First-principles data

r²SCAN with an RPA correction predicts that the (0001) intrinsic stacking fault with ...ABABCACA... stacking in hexagonal GaN (P63mc) (remark: the same calculation in r2SCAN missed its lab check) has a fault energy of 65.9 mJ/m². PBEsol on r²SCAN geometries predicts that the (0001) I3 (T2) stacking fault in hexagonal ZnS (P63mc) (remark: not checked against measurements) has a fault energy of -14.7 mJ/m². PBEsol on r²SCAN geometries predicts that the (111) CTB in cubic AlSb (F-43m) (rotation-type twin, free-carrier density 2×10²⁰ e⁻/cm³) (remark: not checked against measurements) has a fault energy of 9.0 mJ/m². LDA on r²SCAN geometries predicts that the intrinsic stacking fault on (111) in InSb (F-43m) (under 3% tensile strain along the plane's normal, counting the work against that constant stress) (remark: not checked against measurements) has a fault energy of 32.0 mJ/m². r2SCAN meta-GGA predicts that the 3-layer microtwin on (111) in cubic Ru (Fm-3m) (both interfaces combined) (remark: not checked against measurements) has a fault energy of -548 mJ/m² and a fault energy before relaxation of -383 mJ/m². r2SCAN meta-GGA predicts that the (0001) intrinsic stacking fault with ...ABABCACA... stacking in hexagonal Os (P63/mmc) (2% in-plane biaxial compression) (remark: not checked against measurements) has a fault energy of 703 mJ/m². LDA on r²SCAN geometries gives the intrinsic-type stacking fault on the (111) plane of cubic ZnSe (F-43m) (remark: the same calculation in r2SCAN missed its lab check) a fault energy of 23.0 mJ/m². PBEsol on r²SCAN geometries predicts that the I2 stacking fault on (0001) in a random wurtzite Al0.75Sc0.25N alloy (without segregation) (remark: the same calculation in r2SCAN missed its lab check) has a fault energy of 405 mJ/m². RPBE on r²SCAN geometries gives the (111) CTB in cubic Al3Sc (Pm-3m) (3% tensile strain normal to the plane, including the work done against the constant normal stress) (remark: not checked against measurements) a fault energy of 84.2 mJ/m². LDA on r²SCAN geometries predicts that the (111) CTB in cubic InAs (F-43m) (rotation twin, stretched equally by 2% along both in-plane directions) (remark: not checked against measurements) has a fault energy of 21.4 mJ/m². r2SCAN meta-GGA gives the antiphase boundary on (110) in RuGa (Pm-3m) (with a shift of 1/2[1-11], after sliding sideways from the ideal structure) (remark: this method missed its lab check) a fault energy of 362 mJ/m². RPBE on r²SCAN geometries gives the extrinsic (extra-plane) stacking fault on (111) in cubic Pb (Fm-3m) (remark: not checked against measurements) a fault energy of 50.4 mJ/m². HSE06 on r²SCAN geometries predicts that the antiphase boundary on (110) in InP (F-43m) (after sliding sideways from the ideal structure, with 2×10²⁰ free holes per cm³) (remark: not checked against measurements; the cell has little or no gap) has a fault energy of 430 mJ/m². r2SCAN meta-GGA predicts that the (110) SF in tetragonal WSi2 (I4/mmm) (fault vector 1/4[1-11]) (remark: this method missed its lab check) has a fault energy of 518 mJ/m². HSE06 on r²SCAN geometries predicts that the I2 stacking fault on (0001) in a random wurtzite Al0.833Sc0.167N alloy (without segregation) (remark: the same calculation in r2SCAN missed its lab check) has a fault energy of 357 mJ/m². HSE06 on r²SCAN geometries gives the shifted antiphase boundary on (110) in BeTe (F-43m) (after sliding sideways from the ideal structure) (remark: not checked against measurements) a fault energy of 555 mJ/m².